First-principles data

Calculations on a neutral Sb self-interstitial (Sb_i) in AlSb (space group Cmc21) (biaxially strained by +1.2% in the (11-20) plane, supercell of 32 atoms, aluminum-rich) with DFT-PBEsol (remark: doubtful: it includes the strain energy of another functional's geometry) yield a defect formation energy of 2.51 eV.
Calculations on a neutral In antisite on the Al site (In_Al) in ScInAlN3 (space group P3m1) (24-atom simulation cell, with respect to the elemental phases) with DFT-r2SCAN (remark: doubtful: it includes the strain energy of another functional's geometry) yield a defect formation energy of 3.36 eV.
With SevenNet-l3i5+D3(BJ) (machine-learned potential), we obtain for a neutral Zr monovacancy (V_Zr) (next to 6 Se) in Zr3S2Se4 (space group P-3m1) (36-atom simulation cell, with respect to the elemental phases) a defect formation energy of 6.88 eV.
Calculations on a neutral N monovacancy (V_N) in θ-TaN (space group P-6m2) (36-atom supercell, Ta-rich conditions) with BLYP (remark: doubtful: it includes the strain energy of another functional's geometry) yield a defect formation energy of 2.30 eV.
With DFT-PBE, we obtain for a neutral Ni self-interstitial (Ni_i) in RuNi3Si8 (space group Cmmm) (24-atom simulation cell, with respect to the elemental phases) a defect formation energy of 0.09 eV.
Calculations on a neutral Mo self-interstitial (Mo_i) in WMoTe4 (space group P-6m2) (24-atom simulation cell, with respect to the elemental phases) with rev-vdW-DF2 yield a defect formation energy of 2.73 eV.
Calculations on a neutral Se antisite on the P site (Se_P) in a sheet of MnP2GeSe6 (30-atom simulation cell, with respect to the elemental phases) with DFT-PBEsol yield a defect formation energy of 1.29 eV.
Calculations on a neutral I monovacancy (V_I) in Y2GeI2 (space group R-3m) (35-atom simulation cell, with respect to the elemental phases) with PBE+D3(BJ) (remark: doubtful) yield a defect formation energy of 3.26 eV.
Calculations on a neutral Ge antisite on the C site (Ge_C) in Ge2CO2 (space group I-4m2) (25-atom simulation cell, with respect to the elemental phases) with PBE+D3 (remark: doubtful: it includes the strain energy of another functional's geometry) yield a defect formation energy of 3.21 eV.
Calculations on a neutral P-on-Ti antisite in a sheet of TiPBr (36-atom cell, from the pure elements) with r2SCAN+D3(BJ)-ATM (remark: doubtful: it includes the strain energy of another functional's geometry) yield a defect formation energy of 2.19 eV.
With PBE+D3, we obtain for a neutral Cu interstitial in InGa5PAs5 (space group P3m1) (36-atom cell, from the pure elements) (remark: doubtful: it includes the strain energy of another functional's geometry) a defect formation energy of 1.93 eV.
Calculations on a neutral As monovacancy (V_As) (site 1 of 4) in Ga5BAs6 (space group Pmm2) (24-atom simulation cell, with respect to the elemental phases) with DFT-PBEsol yield a defect formation energy of 3.29 eV.
With DFT (LDA), we obtain for a neutral Hf antisite on the Ti site (Hf_Ti) (site 2 of 2) in HfTi2WSi8 (space group Pm) (24-atom simulation cell, with respect to the elemental phases) a defect formation energy of 0.27 eV.
With SevenNet-0 (machine-learned potential), we obtain for a neutral Ga vacancy in In2AlGaO6 (space group R3) (40-atom cell, from the pure elements) a defect formation energy of 8.01 eV.
Calculations on a neutral Fe self-interstitial (Fe_i) in FePCl (space group Pmn21) (24-atom simulation cell, with respect to the elemental phases) with DFT-PBEsol (remark: doubtful: it includes the strain energy of another functional's geometry) yield a defect formation energy of 0.29 eV.
Calculations on a neutral Sn interstitial in Ge3Sn (space group P-4m2) (32-atom cell, Ge-rich) with MACE-MPA-0 (machine-learned potential) (remark: doubtful: a label or description may not fit the structure that was computed) yield a defect formation energy of 2.54 eV.
Calculations on a neutral Cu interstitial in Pt4SSe3Te4 (space group P3m1) (36-atom cell, from the pure elements) with DFT (LDA) (remark: doubtful: it includes the strain energy of another functional's geometry) yield a defect formation energy of 1.10 eV.
With PET-OMat-S (machine-learned potential), we obtain for a neutral interstitial H atom (H_i) in MgZn2O3 (space group P2/m) (48-atom simulation cell, with respect to the elemental phases) a defect formation energy of 1.59 eV.
With PET-OMAD-S (machine-learned potential), we obtain for a neutral Si vacancy (next to 3 Co, 1 Ni and 6 Si) in TiCoNiSi6 (space group P3m1) (36-atom cell, from the pure elements) a defect formation energy of 2.24 eV.
Calculations on a neutral Te self-interstitial (Te_i) in ZnTe (space group P63mc) (36-atom supercell, Te-rich conditions) with vdW-DF-C09 (remark: doubtful: it includes the strain energy of another functional's geometry) yield a defect formation energy of 2.72 eV.
Calculations on a neutral O monovacancy (V_O) in zinc-blende CdO (32-atom supercell, O-rich conditions) with DFT-r2SCAN yield a defect formation energy of 2.60 eV.
Calculations on a neutral C self-interstitial (C_i) in WTi3C4 (space group R-3m) (32-atom simulation cell, with respect to the elemental phases) with r2SCAN+D3(BJ)-ATM yield a defect formation energy of 4.97 eV.
Calculations on a neutral As antisite on the Ga site (As_Ga) (site 2 of 2) in In2Ga2AlAs5 (space group R3m) (40-atom simulation cell, with respect to the elemental phases) with DFT-PBEsol (remark: doubtful) yield a defect formation energy of 1.71 eV.
With RPBE, we obtain for a neutral Al antisite on the In site (Al_In) in InGaAl2O6 (space group R3) (40-atom simulation cell, with respect to the elemental phases) (remark: doubtful: it includes the strain energy of another functional's geometry) a defect formation energy of -3.75 eV.
With PBE+D3(BJ), we obtain for a neutral S monovacancy (V_S) (site 1 of 4) in NbWS4 (space group R3m) (24-atom simulation cell, with respect to the elemental phases) a defect formation energy of 3.78 eV.
With DFT-r2SCAN, we obtain for a neutral interstitial N atom (N_i) in χ-WCo3 (24-atom supercell, W-rich conditions) (remark: doubtful: it includes the strain energy of another functional's geometry) a defect formation energy of 1.03 eV.
Calculations on a neutral N monovacancy (V_N) (site 6 of 6) in Ga2AlN3 (space group Cm) (36-atom simulation cell, with respect to the elemental phases) with DFT-PBE yield a defect formation energy of 4.57 eV.
With DFT-PBEsol, we obtain for a neutral Ge monovacancy (V_Ge) (site 2 of 2) in PbGeC2 (space group P3m1) (32-atom simulation cell, with respect to the elemental phases) a defect formation energy of 5.87 eV.
With MACE-MPA-0 (machine-learned potential), we obtain for a neutral Sn monovacancy (V_Sn) in SnGeO4 (space group Cmmm) (24-atom simulation cell, with respect to the elemental phases) a defect formation energy of 10.28 eV.
Calculations on a neutral Mo monovacancy (V_Mo) in Hf3ZrMoWN6 (space group R3) (48-atom simulation cell, with respect to the elemental phases) with DFT-r2SCAN (remark: doubtful: the cell's symmetry or starting geometry may have kept it from a lower structure) yield a defect formation energy of -0.54 eV.
With PET-MAD-S 1.6 (machine-learned potential), we obtain for a neutral C antisite on the Ti site (C_Ti) in TiSiC2 (space group R3m) (64-atom simulation cell, with respect to the elemental phases) a defect formation energy of 4.32 eV.
Calculations on a neutral Ne interstitial in Cd3S2Se (space group P3m1) (54-atom cell, from the pure elements) with DFT-PBEsol yield a defect formation energy of 0.93 eV.